{"formula": "GaBaBO3F2", "sg": "P63/m, no. 176", "case": "yttrium dopant on a barium site (YBa), 1 out of 6", "xc": "r²SCAN", "lattice constant a [Å]": 4.885, "lattice constant c [Å]": 9.664, "mean distance from the doped site to its 12 nearest neighbours [Å]": 2.752, "change in volume per atom [%]": 0.334}
{"formula": "Ga8N5P3", "sg": "P3m1, no. 156", "case": "arsenic dopant on a nitrogen site (AsN) (site 1 of 5), 1 out of 15", "xc": "r²SCAN", "lattice constant a [Å]": 3.467, "lattice constant c [Å]": 22.73, "mean distance from the doped site to its 4 nearest neighbours [Å]": 2.385, "change in volume per atom [%]": 2.854}
{"formula": "BaZnSn2", "sg": "C2/c", "case": "Ag substituting for Zn, 1 in 8", "xc": "r²SCAN", "lattice constant a [Å]": 5.009, "lattice constant b [Å]": 19.53, "lattice constant c [Å]": 4.769, "mean distance from the doped site to its 5 nearest neighbours [Å]": 2.819, "change in volume per atom [%]": 0.125}
{"formula": "Ti3Te5", "sg": "P-1, no. 2", "xc": "r²SCAN", "lattice constant a [Å]": 6.739, "lattice constant b [Å]": 7.543, "lattice constant c [Å]": 9.316}
{"formula": "laitakarite (Bi4Se3)", "sg": "R-3m, no. 166", "case": "chlorine dopant on a selenium site (ClSe) (3-fold site), 1 out of 12", "xc": "r2SCAN+D3(BJ)", "lattice constant a [Å]": 4.312, "lattice constant c [Å]": 40.15, "mean distance from the doped site to its 3 nearest neighbours [Å]": 2.940, "change in volume per atom [%]": 0.636}
{"formula": "Pb2RbBr5", "sg": "Fmmm, no. 69", "xc": "r²SCAN", "lattice constant a [Å]": 11.99, "lattice constant b [Å]": 11.99, "lattice constant c [Å]": 14.85}
{"formula": "chalcopyrite ZnGeAs2", "sg": "I-42d", "case": "Au substituting for Ge, 1 in 8", "xc": "r²SCAN", "lattice constant a [Å]": 5.685, "lattice constant c [Å]": 11.19, "mean distance from the doped site to its 4 nearest neighbours [Å]": 2.491, "change in volume per atom [%]": 0.253}
{"formula": "Ti4N5", "sg": "I4/m, no. 87", "xc": "r²SCAN", "lattice constant a [Å]": 6.662, "lattice constant c [Å]": 4.128}
{"formula": "paramontroseite vanadium dioxide", "case": "chromium dopant on a vanadium site (Cr_V), 1 out of 8", "xc": "r²SCAN", "lattice constant a [Å]": 9.234, "lattice constant b [Å]": 2.852, "lattice constant c [Å]": 4.805, "mean distance from the doped site to its 6 nearest neighbours [Å]": 1.951, "change in volume per atom [%]": -0.052}
{"formula": "Zn8Cd8SeO15", "sg": "R3m, no. 160", "xc": "r²SCAN", "lattice constant a [Å]": 6.794, "lattice constant c [Å]": 34.65}
{"formula": "In17AlAs18", "sg": "R3m, no. 160", "xc": "HSE06", "lattice constant a [Å]": 12.88, "lattice constant c [Å]": 21.14}
{"formula": "HfCuP2", "sg": "P4/nmm, no. 129", "xc": "r²SCAN", "lattice constant a [Å]": 3.569, "lattice constant c [Å]": 9.283, "density [g/cm³]": 8.538, "mean distance to the nearest neighbour [Å]": 2.509, "shortest distance between two atoms [Å]": 2.417}
{"formula": "TaNb11", "case": "(001) film, about 15 Å thick", "xc": "PBEsol", "lattice constant a [Å]": 4.634, "lattice constant b [Å]": 9.233, "mean distance to the nearest neighbour [Å]": 2.774, "height between the outermost atoms [Å]": 12.82}
{"formula": "Ti4BaS8", "sg": "R-3m, no. 166", "xc": "r²SCAN", "lattice constant a [Å]": 6.884, "lattice constant c [Å]": 22.86}
{"formula": "copper metasilicate", "sg": "Pmma, no. 51", "case": "zinc dopant on a copper site (ZnCu), 1 out of 8", "xc": "r2SCAN+rVV10", "remark": "not the ground state", "lattice constant a [Å]": 8.586, "lattice constant b [Å]": 2.836, "lattice constant c [Å]": 4.597, "mean distance from the doped site to its 4 nearest neighbours [Å]": 1.951, "change in volume per atom [%]": -0.103}
{"formula": "magnesium germanide", "sg": "P31m, no. 157", "xc": "r²SCAN", "lattice constant a [Å]": 7.075, "lattice constant c [Å]": 4.125}